CdCs4HgTe2 (space group R-3m, No. 166), -1% biaxial strain parallel to (0001) / HSE06@PBE / calculated smallest direct gap: 2.366 eV
ordered MgSe0.75Te0.25 (space group P3m1, No. 156) / DFT (PBE) / calculated smallest direct gap: 1.662 eV
barium monoxide (space group Fm-3m, No. 225), fixed SrO cell / DFT (PBEsol) / calculated smallest direct gap: 0.770 eV [measured: unstrained BaO (NaCl type, Fm-3m): smallest direct gap = 3.98 eV (single crystal, 2 K, direct gap at X point)]
SrCaSn2O6 (space group P4/mmm) / DFT (PBEsol) / calculated smallest direct gap: 2.474 eV